DFT results

rev-vdW-DF2 run on orthorhombic PdS2 (No. 61), two-dimensional crystal, number of layers: 1 finished: VBM depth below vacuum = 5.8 eV
PBE+D3(BJ) run on zinc-blende SnC (F-43m), (110) surface, 3.6 Å film, hydrogen-capped finished: VBM depth below vacuum = 5.0 eV
WC run on orthorhombic In2GaNAs2(100) (No. 44), 3.9 Å thick layer finished: VBM depth below vacuum = 5.3 eV
HSE06@PBE run on 3C-SiC (F-43m), (110) surface, 9.2 Å film, hydrogen-capped finished: VBM depth below vacuum = 5.7 eV
PBE+D3(BJ) run on tetragonal Ga3As2Sb(100) (No. 119), 8.2 Å thick layer finished: VBM depth below vacuum = 4.6 eV
PBE run on trigonal K2O(0001) (No. 147), 13.6 Å thick layer finished: VBM depth below vacuum = 1.7 eV
HSE06@PBE run on half-Heusler LiZnN(110), 6.9 Å thick layer finished: VBM depth below vacuum = 3.8 eV
HSE06@PBE run on alpha-PbF2 (Pnma), (001) surface, 11.5 Å film finished: VBM depth below vacuum = 7.3 eV